- 4H-SiC (P63mc), pair made of H in an interstitial position and H in an interstitial position (H_i–H_i), 4H polytype, charge -1, spin 1/2, about C1 symmetry, nucleus: H with 3 Si at 1.90 to 1.97 Å and 3 C at 2.00 to 2.12 Å, part of the defect and with the most spin: HSE06 (remark: this charge is never the stable one) ¹H principal hyperfine coupling constant (smallest in magnitude) 1003 MHz, median-magnitude eigenvalue of A(¹H) 1004 MHz, ¹H A-tensor principal component of greatest magnitude 1006 MHz
- wurtzite GaN, pair made of a substitutional Fe impurity at the Ga site and H in an interstitial position (Fe_Ga–H_i), charge 0, spin 2, about Cs symmetry, nucleus: H with 1 N at 1.02 Å and 1 Fe at 1.87 Å, part of the defect, 1.87 Å from the atom with the most spin: HSE06 ¹H principal hyperfine coupling constant (smallest in magnitude) -9.22 MHz, median-magnitude eigenvalue of A(¹H) -9.28 MHz, ¹H A-tensor principal component of greatest magnitude 19.3 MHz
- alpha-quartz SiO2 (P3221), pair made of a substitutional Ge impurity at the Si site and H in an interstitial position (Ge_Si–H_i), charge 0, spin 1/2, about C1 symmetry, nucleus: H with 1 O at 0.97 Å, part of the defect, 2.79 Å from the atom with the most spin: HSE06 (remark: this charge is never the stable one) ¹H principal hyperfine coupling constant (smallest in magnitude) -0.80 MHz, median-magnitude eigenvalue of A(¹H) -2.25 MHz, ¹H A-tensor principal component of greatest magnitude 3.40 MHz
- m-HfO2, pair made of a substitutional N impurity at the O site and H in an interstitial position (N_O–H_i), charge -1, spin 1/2, on the O site with 3 Hf at a mean 2.08 Å, about C1 symmetry, nucleus: H with 1 N at 1.03 Å and 2 Hf at 2.39 to 2.48 Å, part of the defect, 2.39 Å from the atom with the most spin: HSE06 (remark: this charge is never the stable one) ¹H principal hyperfine coupling constant (smallest in magnitude) 4.34 MHz, median-magnitude eigenvalue of A(¹H) 5.03 MHz, ¹H A-tensor principal component of greatest magnitude 10.3 MHz
- InGaZnO4 (P2/m), pair made of a substitutional Li impurity at the Zn site and H in an interstitial position (Li_Zn–H_i), Ga and Zn ordered in rows, charge +1, spin 1/2, about C1 symmetry, nucleus: H with 1 O at 0.99 Å and 1 Li at 1.82 Å, part of the defect, 3.1 Å from the atom with the most spin: HSE06 ¹H principal hyperfine coupling constant (smallest in magnitude) -1.31 MHz, median-magnitude eigenvalue of A(¹H) -2.65 MHz, ¹H A-tensor principal component of greatest magnitude 3.98 MHz